Simulation summary

r²SCAN gives a Li dopant on a Si site in 3C-CSi (F$\bar{4}$3m, #216) (charge state -1, 2 unpaired electrons) (remark: rough, as its electronic state depends on the k-points) a minimum lithium–carbon separation r$_{min}$ of 1.97 Å, a Li–C stretching force constant for the nearest C atom of 4.4 eV/Å², a Li–C distance to the 2nd nearest C atom of 2.02 Å, a k$_{stretch}$(Li–C) for the 2nd closest C atom to Li of 2.7 eV/Å², a d(Li–C) for the 3rd–4th nearest C atoms of 2.14 Å and a spring constant for stretching between lithium and the 3rd to 4th closest carbon atoms of 2.1 eV/Å².